Simulation summary

r²SCAN gives hexagonal SnTiNi₂ (P6₃/mmc, No. 194) a computed band-gap energy of 0.00 eV. When SnTiNi2 (Heusler, Fm-3m) is measured, the band gap is 0 eV (a metal, no gap).

r2SCAN+U predicts that CuMn2F6 (P21/c) has a computed band-gap energy of 1.02 eV.

DD-r2SCANH with spin-orbit coupling gives CsTaO3 (R3m) a computed band-gap energy of 5.39 eV.

r2SCANh predicts that triclinic HgSi₂O₅ (P1, No. 1) has a computed band-gap energy of 4.92 eV.